Simulation summary

Compound, Space group, Case, Method, Remark, Result
O atom migration along the coincidence-matched Rh(111)/TiN(111) heterointerface with Ti-terminated TiN, -, "matched at 16:13 surface cells, rotated by 13.9°, TiN strained by -0.4% and -0.4%", RPBE, the same calculation in r2SCAN missed its lab check; an idealized interface, migration barrier of the interstitial O (along [-101]) 1.20 eV; migration barrier of the interstitial O (along [1-21]) 1.20 eV
C(CH₂CH₃)CH₂CH₂CHCHCH ring adsorbed on Mo(110), -, -, detailed balance with unit sticking on optB88-vdW//rev-vdW-DF2, the same calculation in rev-vdW-DF2 missed its lab check on binding energies, log10 of the desorption rate constant in s⁻¹ (200 °C) -8.5; log10 of the desorption rate constant in s⁻¹ (300 °C) -3.7; log10 of the desorption rate constant in s⁻¹ (400 °C) -0.4
iridium (Ir), No. 225, "Ir-site Au impurity at the 60° dislocation (b = 1/2⟨110⟩), Burgers vector 1/2⟨110⟩, line along ⟨110⟩, glide plane (111), one defect per 8.1 Å of line", RPBE on PBEsol geometries, the same calculation in r2SCAN missed its lab check in other metals, binding energy to the dislocation (positive if they attract) 0.77 eV
"TiF4 adsorbed on hydroxylated anatase TiO2(001), with 4.7 terminal OH per nm²", -, "coverage 0.78 per nm², intact", r²SCAN+rVV10, "partly dissociated, with a bond stretched by over 18%; the real surface's reconstruction is left out", "shortest bond from adsorbate F to surface Ti 2.17 Å; shortest bond from adsorbate Ti to surface O 1.92 Å; shortest hydrogen bond (O-H···F, from the surface's H to the acceptor) 1.76 Å; largest change in Ti-F bond length on adsorption 0.388 Å"
pair of neutral Cs and Hg atoms in vacuum, -, "lowest electronic state found, spin-unrestricted", scalar-relativistic r²SCAN, -, expectation value of S² (2.6 Å apart) 0.75; expectation value of S² (2.8 Å apart) 0.75; expectation value of S² (3 Å apart) 0.75; expectation value of S² (3.25 Å apart) 0.75; expectation value of S² (3.5 Å apart) 0.75; expectation value of S² (3.75 Å apart) 0.75
bare GaN(10-10), -, "etch step CH2F2(g) → CH2F (on 1 N) + F (on 1 Ga) (CH2F2 breaking its C-F bond), 0.99 nm² cell", RPBE//r²SCAN+rVV10, not checked against measurements, adsorption energy before reaction (negative if bound) 0.04 eV; reaction energy (from the separated reactants to the product) -1.79 eV
the aqueous cleavage of the Si-N bond of Si(OH)3-NH2 (a cluster model of silicon nitride) by acid hydrolysis with H3O⁺, -, "no further explicit waters, etchant at 1 mol/L, associative path", LC-ωPBE-D3(BJ)/SMD//B3LYP-D4, "this method missed its lab check; the change with temperature is unreliable; with so few waters the separated reactants lie too high, so the etchant seems too reactive; ωB97M-V's Si-N barriers are far below those from measured etch rates", "log10 of the Eyring rate per bond in s⁻¹ (80 °C, 1 mol/L of etchant) 1.5; log10 of the Eyring rate per bond in s⁻¹ (160 °C, 1 mol/L of etchant) 3.6"
silicon (Si), -, "Cu–Zn defect pair (Cuᵢ–Zn_Si), charge 0, spin 1/2, about Cs symmetry, nucleus: Si with 4 Si at 2.36 to 2.37 Å, 2.36 Å from the atom with the most spin, mean of 2 alike", r²SCAN on HSE06 geometries, the isotropic part lacks core polarization, isotropic ²⁹Si hyperfine coupling a -7.95 MHz; axial ²⁹Si hyperfine coupling b (A∥ = a + 2b) -3.66 MHz
wet-etch step in which aqueous HF₂⁻ breaks the Si-H bond of SiGe (modeled as the cluster Si(GeH₃)(SiH₃)₂-H), -, "3 further explicit waters, etchant at 1 mol/L, direct path with no adduct", PBE0-D3(BJ)/SMD//B3LYP-D4, this method missed its lab check; the change with temperature is unreliable, "log10 of the Eyring rate per bond in s⁻¹ (80 °C, 1 mol/L of etchant) -1.6"
gas-phase protolysis Ru(CH3)Cp(CO)2 + N2H4 → Ru(NH2NH)Cp(CO)2 + CH4, -, -, transition-state theory with Eckart tunneling on ωB97M-V//ωB97X-D3(BJ), this method missed its lab check on rates, "log10 of the rate constant in cm³ molecule⁻¹ s⁻¹ (100 °C, high-pressure limit) -39.7; log10 of the rate constant in cm³ molecule⁻¹ s⁻¹ (200 °C, high-pressure limit) -34.6; log10 of the rate constant in cm³ molecule⁻¹ s⁻¹ (300 °C, high-pressure limit) -31.2; log10 of the rate constant in cm³ molecule⁻¹ s⁻¹ (400 °C, high-pressure limit) -28.7"
amorphous In-Ga-O with In:Ga = 3:1, -, "O atom (bonded to 2 In and 1 Ga; 2.76 Å from the defect) at an O vacancy holding one H (charge +1; as H on metal; the missing O was bonded to 2 In and 2 Ga; nearest metals Ga at 2.0 Å, In at 2.1 Å, Ga at 2.3 Å, In at 2.7 Å and Ga at 3.3 Å)", r2SCAN, "not checked against measurements; a learned potential made the glass; without the cell's charged background, about 0.2 eV higher per unit of positive charge; with the core hole its sign may differ", initial-state O 1s binding-energy shift (relative to its element's mean in the defect-free film) -0.47 eV; initial-state O 1s binding-energy shift (relative to the same atom without the defect) 0.10 eV
W_i in amorphous Zr₄₁Si₁₁N₄₈, -, "relaxed from the largest voids, mean over sites", r2SCAN, a learned potential made the glass, Bader charge of W (at rest) 0.66 e; Bader volume of W (at rest) 18.5 Å³; magnetic moment of W (at rest) 0.0 μB; distance from W to its nearest atom (at rest) 2.02 Å
amorphous In-Zn-O with In:Zn = 1:5, -, "O atom (bonded to 1 In and 3 Zn; 3.64 Å from the defect) at an O vacancy holding one H (charge +1; as H on metal; the missing O was bonded to 3 In; nearest metals In at 2.1 Å, In at 2.2 Å, In at 2.9 Å, In at 3.5 Å and Zn at 3.6 Å)", HSE06 on r²SCAN geometries, such values missed their lab check; a learned potential made the glass, quadrupole coupling C_Q of ¹⁷O 2.94 MHz
the gas-phase dissociative electron attachment e⁻ + TaF5(py) → TaF5⁻ + pyridine, -, py: pyridine, PBE0-D3(BJ)//ωB97X-D3(BJ), not checked against measurements, thermochemical threshold energy at 0 K 0.29 eV
gas-phase ion-pair formation e⁻ + ScMe2 → ScMe⁺ + CH3⁻ + e⁻, -, -, CCSD(T)//ωB97X-D3(BJ), not checked against measurements, thermochemical threshold energy at 0 K 8.90 eV
amorphous In-Ga-Zn oxide (In:Ga:Zn = 2:1:1), -, "Ga atom (bonded to 6 O at 1.87 to 2.24 Å), defect-free, quenched sample 1", r²SCAN with semicore states, such values missed their lab check; a learned potential made the glass, quadrupole coupling C_Q of ⁷¹Ga 8.9 MHz